{"formula": "orthorhombic Sr₂IrPt₃Al₄", "sg": "No. 21", "xc": "BEEF-vdW", "DOS near EF (about ±0.4 eV) [states/eV per atom]": 0.469}
{"formula": "tetragonal Zr₄PtSi", "sg": "No. 124", "case": "point defect Ta_Zr, 12.5% Ta", "xc": "rMS-RPBEl", "DOS near EF (about ±0.4 eV) [states/eV per atom]": 0.891}
{"formula": "rhombohedral Ta₃Ti₂V₂C₇", "sg": "No. 166", "case": "point defect Ge_C (next to 3 Ta and 3 Ti), 14.3% Ge", "xc": "DFT-LDA", "DOS near EF (about ±0.4 eV) [states/eV per atom]": 0.436}
{"formula": "TiCu2Ge", "sg": "P4/mmm", "case": "Si substituting for Ge, 12.5% Si", "xc": "HISS", "DOS near EF (about ±0.4 eV) [states/eV per atom]": 0.250}